First-principles data

IO₆PbSc (P312), (112̄0) face, 5.4 Å thick film
functional: HSEsol
calculated minimum direct energy gap: 3.623 eV

Ga₆InP₇ (R3m), neutral Ga vacancy (site 6 of 6), 42-site supercell
functional: PBEsol+D3(BJ)
remark: doubtful: the moment doesn't fit the electron count, so bands are partly filled on this k-mesh
total spin moment per cell: 0.835 μB
largest single-site spin moment (m_max): 0.106 μB

AsHf₂P₅Y₄ (C2/m)
functional: r2SCAN
crystal density: 6.166 g/cm3
average distance from each atom to its closest neighbor: 2.737 Å
lattice constant a: 20.43 Å
b-axis lattice constant: 3.899 Å
unit-cell edge length c: 6.754 Å
β (conventional cell): 109.3 °

Mg₃S₅Se₃Zn₅ (Pm), Li replacing Zn (site 4 of 5), 1/10 substitution
functional: r2SCAN+D3(BJ)
remark: doubtful: it includes the strain energy of another functional's geometry
energy of substitution: 0.48 eV

As₄Ga₇P₃ (R3m)
functional: HSE06
calculated largest eigenvalue gap in the neighborhood of the Fermi level: 1.725 eV
calculated gap between the highest occupied and lowest unoccupied levels: 1.725 eV

Br₆CdNa₂Sn (R3), neutral Br self-interstitial, 30-atom supercell, elemental reference states
functional: LAK
remark: doubtful: it includes the strain energy of another functional's geometry
energy of formation: 0.37 eV

Fe₉Pd₂Pt (P3̄m1)
functional: EAM (force field)
Hill-averaged shear modulus GH: 45.44 GPa
isotropic Young's modulus in the Voigt–Reuss–Hill (VRH) scheme: 123.4 GPa
elastic tensor component C11: 232.5 GPa
elastic tensor component C12: 110.8 GPa
elastic tensor component C13: 90.15 GPa
elastic tensor component C33: 254.0 GPa

KLiMgO₂ (C2/m), neutral Mg vacancy, 30-site supercell
functional: PBEsol+D3(BJ)
total spin moment per cell: 2 μB
largest single-site spin moment (m_max): 0.539 μB

wurtzite-stannite Cu₂HgS₄Si, Zn replacing Hg, 1/4 substitution
functional: LDA
remark: doubtful: it includes the strain energy of another functional's geometry
energy of substitution: -1.08 eV

AlCuNi₆ (P4/mmm)
functional: PBEsol
density of states within about 0.4 eV of the Fermi energy: 1.199 states/eV per atom
DOS spin polarization near EF: -32.11 %
largest single-site spin moment (m_max): 0.471 μB

RhRu₅Ta₂ (Amm2)
functional: HSE06
density of states within about 0.4 eV of the Fermi energy: 0.717 states/eV per atom
excess enthalpy over a mechanical mixture of P63/mmc TaRh₃ and P63/mmc TaRu₃: -13.22 meV atom⁻¹

Hf₅MnSb₂ (I4/mcm), (101) face, 4.9 Å thick film
functional: PBEsol
density of states within about 0.2 eV of the Fermi energy: 0.995 states/eV per atom
largest single-site spin moment (m_max): 0.000 μB

Fe₃Ga₂ (R3̄m), (112̄0) face, 4.0 Å thick film
functional: r2SCAN
remark: doubtful: it includes the strain energy of another functional's geometry
surface energy: 1.54 J m-2

Hf2PdCu (P4/mmm), (110) surface, 6.9 Å film
functional: r2SCAN
work function Φ: 3.98 eV

Be₂HgS₆Zn₃ (C2), (100) face, 11.1 Å thick film
functional: sX-LDA
calculated minimum direct energy gap: 2.985 eV

LaAu4AgGa2 (R-3m), (11-20) surface, 8.9 Å film
functional: HSEsol
work function Φ: 4.25 eV

Ba₂LaO₃ (Immm)
functional: BEEF-vdW
remark: doubtful: it includes the strain energy of another functional's geometry
ΔEf: -2.74 eV atom⁻¹

Ba₂Rh (P4₂/mnm), (001) face, 11.4 Å thick film
functional: HSE06
remark: doubtful: it includes the strain energy of another functional's geometry
surface energy: 0.46 J m-2

La2Pd3AuP4 (C222)
functional: PBEsol
density of states within about 0.4 eV of the Fermi energy: 0.339 states/eV per atom

HfSi₂TaW₂ (Fmm2), (110) face, 6.5 Å thick film
functional: r2SCAN
average distance from each atom to its closest neighbor: 2.577 Å
vertical distance between the film's topmost and bottommost nuclei: 4.769 Å
shortest interatomic distance: 2.508 Å

Sc4RuPd3 (P4/mmm), (110) surface, 11.3 Å film
functional: HISS
work function Φ: 3.83 eV

Hf2Pd3In (P-3m1), (10-10) surface, 12.0 Å film
functional: r2SCAN
work function Φ: 4.19 eV

Mg3Rh3In (R-3m)
functional: PBEsol
bulk modulus K: 114 GPa

Br₃HgRb (C2/m), (110) face, 8.3 Å thick film
functional: PBEsol
VBM depth below vacuum: 6.62 eV

Ga₂HfPd₃ (P3̄m1), Cd replacing Pd (next to 7 Ga, 1 Hf and 6 Pd), 1/18 substitution
functional: r2SCAN
energy of substitution: 1.43 eV

Au₃Bi₃Sn (R3̄), (0001) face, 11.3 Å thick film
functional: MS-B86bl
remark: doubtful
density of states within about 0.2 eV of the Fermi energy: 0.488 states/eV per atom

Al₃V₂ (C2/m), neutral Al vacancy (12-fold site), 30-atom cell, V-rich growth conditions
functional: MS-B86bl
remark: doubtful: it includes the strain energy of another functional's geometry
energy of formation: 2.01 eV

Pt5Pd2Zn (C2/m), neutral Zn vacancy, 32-atom cell
functional: HSE06
density of states within about 0.4 eV of the Fermi energy: 0.731 states/eV per atom

B5P2AsBi2 (P1)
functional: PBEsol+D3(BJ)
calculated VBM–CBM gap: 0.58 eV

Si5C (P2/m), neutral Si vacancy (site 1 of 5), 24-atom cell
functional: r2SCAN
density of states within about 0.4 eV of the Fermi energy: 0.133 states/eV per atom

Ca₄GeSe₅ (I4), Li replacing Ge, 1/4 substitution
functional: r2SCAN
lattice constant a: 9.301 Å
unit-cell edge length c: 5.901 Å
average distance from the dopant site to its 6 nearest neighbors: 2.991 Å
per-atom volume change ΔV/V0: -0.945 %

Ag₂Al₃Cu₇ (Imm2), (010) face, 5.5 Å thick film
functional: HISS
density of states within about 0.2 eV of the Fermi energy: 0.302 states/eV per atom